Calculated properties

Al3InP3Sb (Pmm2) | PET-OMat-S (machine-learned potential) | bulk elastic modulus: 66 GPa
BaYF5 (P4/mmm), -2.25% biaxial strain in the (001) plane | BLYP | strain-induced change in total energy: 9.124 meV/atom | avg. in-plane stress (+ = tension): -4.409 GPa
W3Mo3Al2C4 (P-3m1) | HSE06 | average volume per atom: 12.3 Å³ per atom
LiScSn₂O₆ (R3) | r²SCAN (remark: doubtful) | direction-averaged hole mass mh (harmonic mean): 3.646 mₑ
TiRhNiAl (F4̄3m) | HSE06 | electronic density of states near the Fermi level (within about 0.2 eV): 0.602 states/eV per atom | mean Fermi velocity ⟨vF⟩: 3.917 10⁵ m/s
CaMgGa₃ (I4̄m2) | r²SCAN | calculated band gap Eg: 0.00 eV
GeBi₂Se₄ (R3m) | vdW-DF3-opt2 | formation energy per atom: -0.31 eV per atom
TlGa₃Al₂As₆ (P3m1), at the lattice parameters of TlGa₃Al₂P₆ | GGA-PBEsol (remark: without LO-TO splitting) | maximum zone-center phonon frequency (no LO-TO splitting): 416 cm⁻¹
BeAl2Te4 (I-4) | r²SCAN | formation energy per atom: -0.53 eV per atom
In₄Al₃Sb₆As (R3m) | HSE06 | calculated Eg (direct): 0.204 eV
HfTa₂Ge₂Si₄ (C222) | r²SCAN | electronic density of states near the Fermi level (within about 0.2 eV): 0.198 states/eV per atom
Ag₂Cu (P4/nmm) | r²SCAN | average volume per atom: 15.3 Å³ per atom
MgBeGe₂P₄ (I4̄), -1% isotropic strain within the (110) plane | PET-OMAD-S (machine-learned potential) | average volume per atom: 19.3 Å³ per atom
CdIn₂SiO₆ (R3) | WC | calculated band gap Eg: 1.37 eV
LuScAs₂O₈ (I4̄m2), shear strain of +1.5% between the [001] and [100] directions | GGA-PBEsol | calculated Eg (direct): 3.808 eV
Pd8CuAu (Cmmm) | PET-OMAD-S (machine-learned potential) | transverse sound velocity vt of the polycrystalline aggregate: 1.879 km/s | Debye temperature from elastic constants: 259.5 K